Computed values

We ran DFT-r2SCAN on Li3In17N18 (Pm) and found that its ρ is 6.57 g/cc, its energy relative to competing phases is 24 meV atom⁻¹ and its cohesive energy of the solid is 3.60 eV per atom. When Be2TiN2 (P63/mmc) is calculated with DFT-r2SCAN, the ρ is 4.12 g/cc, the energy relative to competing phases is 91 meV atom⁻¹ and the cohesive energy of the solid is 5.67 eV per atom. When TiTaReAg (P4/nmm) is calculated with DFT-r2SCAN, the ρ is 13.30 g/cc, the energy relative to competing phases is 6 meV atom⁻¹, the cohesive energy of the solid is 6.05 eV per atom and the electronic DOS g(E_F) is 0.34 per eV per atom. When FeWN2 (P-6m2) is calculated with DFT-r2SCAN, the ρ is 11.32 g/cc, the energy relative to competing phases is -33 meV atom⁻¹, the cohesive energy of the solid is 5.98 eV per atom and the electronic DOS g(E_F) is 0.09 per eV per atom. When LiCa2YO4 (I4_1/amd) is calculated with DFT-r2SCAN, the ρ is 3.79 g/cc, the energy relative to competing phases is 54 meV atom⁻¹ and the cohesive energy of the solid is 5.79 eV per atom. We ran r2SCAN+rVV10 on CaTb6PtI12 (R-3) and found that its ρ is 6.06 g/cc and its energy relative to competing phases is -11 meV atom⁻¹. When TiW2N3 (P-62c) is calculated with DFT-r2SCAN, the ρ is 12.80 g/cc, the energy relative to competing phases is 59 meV atom⁻¹, the cohesive energy of the solid is 6.74 eV per atom and the electronic DOS g(E_F) is 0.39 per eV per atom. We ran r2SCAN+rVV10 on KSrCa3Co8GaGe7 (P4/nmm) and found that its ρ is 5.54 g/cc, its energy relative to competing phases is 72 meV atom⁻¹, its cohesive energy of the solid is 4.17 eV per atom and its electronic DOS g(E_F) is 0.37 per eV per atom.